Calculated properties

Formula; Space group; Case; experiment; Theory; Remark; Result
La2FeCoSi2; P-4m2; -2.25% biaxial strain in the (001) plane, other dimensions held; -; LDA; doubtful: the average over energy may be far from the value at the Fermi level itself, and can even change the other way; density of states N(E) averaged over approximately EF ± 0.2 eV 0.450 states/eV per atom
TiC; P63/mmc; -; -; GGA-PBEsol; -; density of states N(E) averaged over approximately EF ± 0.2 eV 0.123 states/eV per atom
Zr2Hf3CN4; Immm, no. 71; (001) plane strained biaxially by +3.6%; -; vdW-DF-C09; -; density of states N(E) averaged over approximately EF ± 0.2 eV 0.285 states/eV per atom
Ni2PdCoGe4; Pm, no. 6; (001) plane strained biaxially by -3.6%; -; GGA-PBE; -; density of states N(E) averaged over approximately EF ± 0.2 eV 0.341 states/eV per atom
WVSe4; P-6m2, no. 187; -; -; PBE+D3(BJ); -; "density of states N(E) averaged over approximately EF ± 0.2 eV 0.257 states/eV per atom; DOS spin polarization near EF -29.60 %; maximum local spin moment 0.837 Bohr magnetons"
PbV3; P6_3/mmc, no. 194; -; -; rSCAN; -; density of states N(E) averaged over approximately EF ± 0.2 eV 1.172 states/eV per atom
NbCuCoAg; Pmmm; -; -; rev-vdW-DF2; -; "density of states N(E) averaged over approximately EF ± 0.2 eV 0.868 states/eV per atom; ⟨vF⟩ 3.496 10⁵ m/s"
AlNb6Sb; Pm-3, no. 200; keeping the Nb6AlAs lattice; -; LDA; -; density of states N(E) averaged over approximately EF ± 0.2 eV 1.233 states/eV per atom
VHf2; P-3m1, no. 164; (0001) plane strained biaxially by -2%; -; PW91; -; density of states N(E) averaged over approximately EF ± 0.2 eV 1.061 states/eV per atom
MoNbN2; Pmm2, no. 25; (001) plane strained biaxially by -2.4%; -; GGA-PBEsol; -; "density of states N(E) averaged over approximately EF ± 0.2 eV 0.364 states/eV per atom; strain energy 31.59 meV atom⁻¹; half-trace of the in-plane stress tensor (compression negative) -20.80 GPa"
TiPtTe4; P2/m; -; -; LDA; -; "density of states N(E) averaged over approximately EF ± 0.2 eV 0.609 states/eV per atom; maximum local spin moment 0.000 Bohr magnetons"
CoCuRu; Imm2, no. 44; -; -; GGA-PBE; -; "density of states N(E) averaged over approximately EF ± 0.2 eV 1.247 states/eV per atom; ⟨vF⟩ 2.327 10⁵ m/s; DOS spin polarization near EF 13.77 %; maximum local spin moment 1.027 Bohr magnetons"
LaMnSi2; Cmcm; +3.6% biaxial strain in the (100) plane, other dimensions held; unstrained LaMnSi2 (TbFeSi2 type, Cmcm): ordered moment 2.07 μB (for Mn, neutron diffraction); GGA-PBE; -; "density of states N(E) averaged over approximately EF ± 0.2 eV 0.448 states/eV per atom; DOS spin polarization near EF -12.12 %; maximum local spin moment 2.057 Bohr magnetons; half-trace of the in-plane stress tensor (compression negative) 7.127 GPa"
Mg2AsTe2; P6_3/mmc, no. 194; -; -; optB88-vdW; doubtful; density of states N(E) averaged over approximately EF ± 0.2 eV 0.712 states/eV per atom
Sn3Sb; Pm, no. 6; keeping the Bi3Sb lattice; -; LDA; -; density of states N(E) averaged over approximately EF ± 0.2 eV 0.654 states/eV per atom
Co3RuGeSi3; R3, no. 146; (0001) plane strained biaxially by -1.5%; -; GGA-PBEsol; -; "density of states N(E) averaged over approximately EF ± 0.2 eV 0.593 states/eV per atom; DOS spin polarization near EF -30.94 %; maximum local spin moment 0.275 Bohr magnetons"
Ti2SSe3; -; sheet, +0.75% uniaxial strain in its plane, at right angles to a shortest lattice vector; -; GGA-PBE; doubtful; density of states N(E) averaged over approximately EF ± 0.2 eV 0.236 states/eV per atom
ZrAlN2; R-3m, no. 166; keeping the AlMoN2 lattice; -; GGA-PBE; -; "density of states N(E) averaged over approximately EF ± 0.2 eV 0.235 states/eV per atom; ⟨vF⟩ 7.135 10⁵ m/s"
CuTi; P-6m2, no. 187; -; -; RPBE; -; "density of states N(E) averaged over approximately EF ± 0.2 eV 1.246 states/eV per atom; ⟨vF⟩ 2.618 10⁵ m/s"
SnCu3; P-6m2, no. 187; keeping the Au3Sn lattice; -; LDA; -; "density of states N(E) averaged over approximately EF ± 0.2 eV 0.369 states/eV per atom; ⟨vF⟩ 9.566 10⁵ m/s"
ordered Ba0.5Sr0.5RuO3; Amm2, no. 38; -; -; GGA-PBE; -; density of states N(E) averaged over approximately EF ± 0.2 eV 0.636 states/eV per atom
WMoN2; Pmm2; -; -; LAK; -; "density of states N(E) averaged over approximately EF ± 0.2 eV 0.514 states/eV per atom; ⟨vF⟩ 5.539 10⁵ m/s"
NiCo2Ir; P4/mmm, no. 123; external pressure of 4 GPa; -; GGA-PBEsol; -; "density of states N(E) averaged over approximately EF ± 0.2 eV 1.472 states/eV per atom; ⟨vF⟩ 2.624 10⁵ m/s; DOS spin polarization near EF -35.70 %; maximum local spin moment 1.627 Bohr magnetons"
Sc3TiN4; Pm-3m; -; -; RPBE; -; density of states N(E) averaged over approximately EF ± 0.2 eV 0.170 states/eV per atom